First-principles data

compound, space group, system, method, remark, result
ordered WSe0.5Te1.5, P-6m2, "P3m1 configuration, 0% heteroatomic pairs", DFT-r2SCAN, doubtful: it includes the strain energy of another functional's geometry, energy relative to the P3m1 order with 7% unlike pairs 2.357 meV/atom
Sn3ZrS8, R-3m, uniaxially strained by +1.6% along [0001], r2SCAN+D3(BJ)-ATM, -, lowest optical phonon at the zone centre (negative if imaginary) 23.93 cm⁻¹